Formula, Symmetry, Case, Method, Remark, Result
GaIn4P2As3, Imm2, -, DFT (PBEsol), without LO-TO splitting, highest zone-center phonon 321 cm⁻¹
V₂Ga intermetallic, #139, -, DFT (PBEsol), -, volume 13.5 Å³ per atom
NaLi₂H₃I₂ClBr₃, #1, -, PBEsol+D3, doubtful: it includes the strain energy of another functional's geometry, formation energy -1.02 eV per atom
Zn₂Sn₂As₃Sb, #5, -0.8% biaxial strain in the (001) plane, HISS, -, volume 26.2 Å³ per atom
AgBC4N4, P-43m, -, MS2, -, volume 18.9 Å³ per atom
rubidium mercury fluoride RbHgF, #129, -, DFT (r2SCAN), doubtful, theoretical band gap 2.00 eV
silver scandium selenide AgScSe₂, #166, -, DFT (PBEsol), -, volume 25.5 Å³ per atom
Ta₂V₃Mn intermetallic, #166, -, DFT-LDA, -, volume 13.8 Å³ per atom